Calculated properties

We ran MEAM (force field) on bcc Fe (space group Im-3m, cubic) and found that its bulk modulus is 173 GPa. In the lab, it shows a bulk modulus of 168.3 GPa (bcc).
When B2 ScPt (space group Pm-3m) is calculated with rev-vdW-DF2, the bulk modulus is 147 GPa.
We ran PBEsol on Hf3NbC4 (space group Pm-3m) and found that its bulk modulus is 273 GPa.
When orthorhombic PdPtNi6 (space group Pmm2, orthorhombic) is calculated with PET-OMat-S (machine-learned potential), the bulk modulus is 197 GPa.
We ran WC on rock-salt TiN (space group Fm-3m, cubic) and found that its bulk modulus is 297 GPa. Measurements on TiN (Fm-3m) find a bulk modulus of 325 GPa (cubic).
We ran PBEsol on bcc As and found that its bulk modulus is 96 GPa. Experimentally, As (R-3m) has a bulk modulus of 63.1 GPa (298 K).
We ran PBEsol on rhombohedral ordered Ga0.5Al0.5P (space group R3m, rhombohedral) and found that its bulk modulus is 86 GPa.
We ran SevenNet-l3i5 (machine-learned potential) on tetragonal HfWO4 (space group P4/mmm, tetragonal) and found that its bulk modulus is 286 GPa.